Simulation summary

Formula & Symmetry & System & Theory & Result \\
\hline
full-Heusler VMn2Si & - & - & DFT (PBEsol) & magnetic moment per atom 0.19 Bohr magnetons per atom \\
hexagonal HfSiO4 (hafnium(IV) silicate) & P-6m2, No. 187 & -2% biaxial strain parallel to (10-10) & r2SCAN+D3(BJ)-ATM & E_strain 6.375 meV/atom; average in-plane stress (tensile positive) -2.138 GPa \\
rhombohedral IrCo3GeSi3 & R3, No. 146 & [11-20] axis strained uniaxially by +1% & DFT (PBEsol) & E_strain 0.892 meV/atom; stress along the uniaxial loading direction (positive for tension) 2.462 GPa \\
orthorhombic ordered Sn0.125Si0.375Ge0.5 & Amm2, No. 38 & -3% biaxial strain parallel to (001) & DFT (LDA) & mean atomic volume 21.3 Å³ per atom \\